Calculated properties

With r2SCAN+rVV10, we obtain for one Kr atom in a-MgAl$_{2}$O$_{4}$ (at one cell's bottleneck, in a ring of 4 Al, 1 Mg and 5 O atoms, centred 1.98 Å from the nearest atom of the undisturbed glass, closest contact Kr to O 2.49 Å, at the transition state) (remark: a learned potential made the glass; bonds of the glass change; a lower path may be missing) an ω$_{harm}$ of the guest (highest mode, fixed host) of 250 cm⁻¹ and a 2nd highest harmonic frequency from the guest-only partial Hessian of 230 cm⁻¹.